AgGa2O2(PO4) (C2/c) by r²SCAN -> conduction-band density-of-states effective mass 0.40 m_e, CB effective density of states at 300 K 6.4e+18 cm⁻³, ΔE to next CB 2.88 eV, mh* 7.0 m_e, hole density-of-states effective mass 8.9 m_e, Nv at 300 K 6.7e+20 cm⁻³
copper tantalum fluoride (CuTaF6) (R-3) by r²SCAN -> conduction-band density-of-states effective mass 12 m_e, CB effective density of states at 300 K 1e+21 cm⁻³, ΔE to next CB 0.03 eV, mh* 6.6 m_e, hole density-of-states effective mass 26 m_e, Nv at 300 K 3.3e+21 cm⁻³
FeZrI6 (P-31m) by r2SCAN+U+rVV10 -> conduction-band density-of-states effective mass 5.7 m_e, CB effective density of states at 300 K 3.4e+20 cm⁻³, energy distance to the next-lowest conduction band with the same spin orientation 0.00 eV, mh* 1.3 m_e, hole density-of-states effective mass 1.9 m_e, Nv at 300 K 6.5e+19 cm⁻³
HgTiAs2O8 (C2/m) by r²SCAN -> conduction-band density-of-states effective mass 3.3 m_e, CB effective density of states at 300 K 1.5e+20 cm⁻³, ΔE to next CB 0.37 eV, mh* 2.3 m_e, hole density-of-states effective mass 2.4 m_e, Nv at 300 K 9.5e+19 cm⁻³
MgSbAsO6 (P-31c) by r²SCAN -> conduction-band density-of-states effective mass 0.36 m_e, CB effective density of states at 300 K 5.4e+18 cm⁻³, ΔE to next CB 1.30 eV, mh* 5.2 m_e, hole density-of-states effective mass 14 m_e, Nv at 300 K 1.3e+21 cm⁻³
GeTeCl (P-1) by r2SCAN+rVV10 -> conduction-band density-of-states effective mass 0.87 m_e, CB effective density of states at 300 K 2e+19 cm⁻³, ΔE to next CB 0.86 eV, mh* 0.23 m_e, hole density-of-states effective mass 0.88 m_e, Nv at 300 K 2.1e+19 cm⁻³
RbAgZn2Cl6 (C2/c) by r2SCAN+rVV10 -> conduction-band density-of-states effective mass 0.45 m_e, CB effective density of states at 300 K 7.5e+18 cm⁻³, ΔE to next CB 1.28 eV, mh* 11 m_e, hole density-of-states effective mass 11 m_e, Nv at 300 K 9.7e+20 cm⁻³
cesium cadmium gold sulfide (CsCdAuS2) (Cmme) by r2SCAN+rVV10 -> conduction-band density-of-states effective mass 0.73 m_e, CB effective density of states at 300 K 1.6e+19 cm⁻³, ΔE to next CB 0.06 eV, mh* 0.87 m_e, hole density-of-states effective mass 1.1 m_e, Nv at 300 K 2.9e+19 cm⁻³
LaAl(BO3)2 (R-3) by r²SCAN -> conduction-band density-of-states effective mass 7.6 m_e, CB effective density of states at 300 K 5.3e+20 cm⁻³, ΔE to next CB 0.18 eV, mh* 3.9 m_e, hole density-of-states effective mass 14 m_e, Nv at 300 K 1.2e+21 cm⁻³
C15H16AlN3O (P-1) by r2SCAN+rVV10 -> conduction-band density-of-states effective mass 5.1 m_e, CB effective density of states at 300 K 2.9e+20 cm⁻³, ΔE to next CB 0.01 eV, mh* 6.0 m_e, hole density-of-states effective mass 5.6 m_e, Nv at 300 K 3.3e+20 cm⁻³
CmTiO3Cl (C2/m) by r²SCAN -> conduction-band density-of-states effective mass 11 m_e, CB effective density of states at 300 K 9.1e+20 cm⁻³, energy distance to the next-lowest conduction band with the same spin orientation 0.12 eV, mh* 9.8 m_e, hole density-of-states effective mass 9.1 m_e, Nv at 300 K 6.9e+20 cm⁻³
MnCdTeO6 (P-31c) by r2SCAN+U -> conduction-band density-of-states effective mass 4.5 m_e, CB effective density of states at 300 K 2.4e+20 cm⁻³, energy distance to the next-lowest conduction band with the same spin orientation 0.02 eV, opposite-spin CB edge relative to the overall CB minimum 0.14 eV, mh* 2.8 m_e, hole density-of-states effective mass 4.5 m_e
strontium scandium indium bromide (SrScInBr6) (P-31c) by r2SCAN+rVV10 -> conduction-band density-of-states effective mass 4.2 m_e, CB effective density of states at 300 K 2.2e+20 cm⁻³, ΔE to next CB 0.02 eV, mh* 0.70 m_e, hole density-of-states effective mass 0.67 m_e, Nv at 300 K 1.4e+19 cm⁻³
CsOCN (Ima2) by r²SCAN -> conduction-band density-of-states effective mass 0.54 m_e, CB effective density of states at 300 K 1e+19 cm⁻³, ΔE to next CB 1.49 eV, mh* 7.7 m_e, hole density-of-states effective mass 17 m_e, Nv at 300 K 1.7e+21 cm⁻³
potassium thallium vanadium chloride (KTl2VCl5) (Immm) by r2SCAN+U+rVV10 -> conduction-band density-of-states effective mass 3.9 m_e, CB effective density of states at 300 K 2e+20 cm⁻³, energy distance to the next-lowest conduction band with the same spin orientation 0.04 eV, mh* 12 m_e, hole density-of-states effective mass 13 m_e, Nv at 300 K 1.1e+21 cm⁻³
LiBSe3 (P-1) by r²SCAN -> conduction-band density-of-states effective mass 2.1 m_e, CB effective density of states at 300 K 7.7e+19 cm⁻³, ΔE to next CB 0.61 eV, mh* 1.1 m_e, hole density-of-states effective mass 2.6 m_e, Nv at 300 K 1.1e+20 cm⁻³
Cs3Tl3VBr8 (R-3m) by r2SCAN+U+rVV10 -> conduction-band density-of-states effective mass 0.57 m_e, CB effective density of states at 300 K 1.1e+19 cm⁻³, energy distance to the next-lowest conduction band with the same spin orientation 0.17 eV, mh* 21 m_e, hole density-of-states effective mass 18 m_e, Nv at 300 K 1.9e+21 cm⁻³
ordered Ba0.5Sr0.5H2 (P4/mmm) by r²SCAN -> conduction-band density-of-states effective mass 0.57 m_e, CB effective density of states at 300 K 1.1e+19 cm⁻³, ΔE to next CB 0.70 eV, mh* 0.43 m_e, hole density-of-states effective mass 0.42 m_e, Nv at 300 K 6.8e+18 cm⁻³
CsAcTa2O7 (P4/mmm) by r²SCAN -> conduction-band density-of-states effective mass 1.4 m_e, CB effective density of states at 300 K 4.2e+19 cm⁻³, ΔE to next CB 0.03 eV, mh* 2.7 m_e, hole density-of-states effective mass 5.0 m_e, Nv at 300 K 2.8e+20 cm⁻³
C10H18MgN12O6 (P-1) by r2SCAN+rVV10 -> conduction-band density-of-states effective mass 7.3 m_e, CB effective density of states at 300 K 5e+20 cm⁻³, ΔE to next CB 0.04 eV, mh* 7.4 m_e, hole density-of-states effective mass 6.2 m_e, Nv at 300 K 3.9e+20 cm⁻³
potassium nickel iridium fluoride (KNiIrF6) (Imma) by r2SCAN+U -> conduction-band density-of-states effective mass 10 m_e, CB effective density of states at 300 K 8.4e+20 cm⁻³, energy distance to the next-lowest conduction band with the same spin orientation 0.56 eV, mh* 6.5 m_e, hole density-of-states effective mass 11 m_e, Nv at 300 K 9.5e+20 cm⁻³
rubidium samarium actinium selenide (Rb2SmAcSe4) (P2/m) by r2SCAN+rVV10 -> conduction-band density-of-states effective mass 0.83 m_e, CB effective density of states at 300 K 1.9e+19 cm⁻³, ΔE to next CB 0.07 eV, mh* 0.97 m_e, hole density-of-states effective mass 1.4 m_e, Nv at 300 K 4.1e+19 cm⁻³
barium magnesium nickel fluoride (BaMgNiF7) (P21/c) by r2SCAN+U -> conduction-band density-of-states effective mass 5.2 m_e, CB effective density of states at 300 K 2.9e+20 cm⁻³, energy distance to the next-lowest conduction band with the same spin orientation 0.00 eV, opposite-spin CB edge relative to the overall CB minimum 1.48 eV, mh* 10 m_e, hole density-of-states effective mass 9.1 m_e
cerium actinium nitride (CeAc2N3) (Cmc21) by r²SCAN -> conduction-band density-of-states effective mass 1.4 m_e, CB effective density of states at 300 K 4.3e+19 cm⁻³, energy distance to the next-lowest conduction band with the same spin orientation 0.13 eV, mh* 6.6 m_e, hole density-of-states effective mass 8.7 m_e, Nv at 300 K 6.4e+20 cm⁻³
K2PaBr6 (P21/c) by r2SCAN+rVV10 -> conduction-band density-of-states effective mass 11 m_e, CB effective density of states at 300 K 9.6e+20 cm⁻³, energy distance to the next-lowest conduction band with the same spin orientation 0.00 eV, opposite-spin CB edge relative to the overall CB minimum 0.44 eV, hole density-of-states effective mass 22 m_e, Nv at 300 K 2.6e+21 cm⁻³
praseodymium platinum oxide (Pr2PtO4) (Cmce) by r²SCAN -> conduction-band density-of-states effective mass 4.7 m_e, CB effective density of states at 300 K 2.5e+20 cm⁻³, ΔE to next CB 2.04 eV, mh* 1.7 m_e, hole density-of-states effective mass 15 m_e, Nv at 300 K 1.4e+21 cm⁻³
InGaO3 (R-3) by r²SCAN -> conduction-band density-of-states effective mass 0.22 m_e, CB effective density of states at 300 K 2.5e+18 cm⁻³, ΔE to next CB 3.87 eV, mh* 2.7 m_e, hole density-of-states effective mass 12 m_e, Nv at 300 K 1e+21 cm⁻³
zinc iron molybdenum oxide (Zn3Fe4Mo6O24) (P-1) by r2SCAN+U -> conduction-band density-of-states effective mass 6.2 m_e, CB effective density of states at 300 K 3.9e+20 cm⁻³, energy distance to the next-lowest conduction band with the same spin orientation 0.00 eV, opposite-spin CB edge relative to the overall CB minimum 0.03 eV, mh* 4.9 m_e, hole density-of-states effective mass 3.2 m_e
C26H36N2O10Zn (C2) by r2SCAN+rVV10 -> conduction-band density-of-states effective mass 9.9 m_e, CB effective density of states at 300 K 7.8e+20 cm⁻³, ΔE to next CB 0.00 eV, mh* 9.5 m_e, hole density-of-states effective mass 11 m_e, Nv at 300 K 9.5e+20 cm⁻³
Rb2H3PO8Se (Pc) by r²SCAN -> conduction-band density-of-states effective mass 0.68 m_e, CB effective density of states at 300 K 1.4e+19 cm⁻³, ΔE to next CB 0.95 eV, mh* 11 m_e, hole density-of-states effective mass 9.5 m_e, Nv at 300 K 7.3e+20 cm⁻³
lead cobalt bromide (PbCoBr4) (Cmcm) by r2SCAN+U+rVV10 -> conduction-band density-of-states effective mass 11 m_e, CB effective density of states at 300 K 8.8e+20 cm⁻³, energy distance to the next-lowest conduction band with the same spin orientation 0.00 eV, mh* 1.2 m_e, hole density-of-states effective mass 1.7 m_e, Nv at 300 K 5.7e+19 cm⁻³
lanthanum aluminum americium oxide (LaAl3AmO7) (P21) by r²SCAN -> conduction-band density-of-states effective mass 0.38 m_e, CB effective density of states at 300 K 5.9e+18 cm⁻³, energy distance to the next-lowest conduction band with the same spin orientation 0.94 eV, opposite-spin CB edge relative to the overall CB minimum 0.20 eV, mh* 41 m_e, hole density-of-states effective mass 17 m_e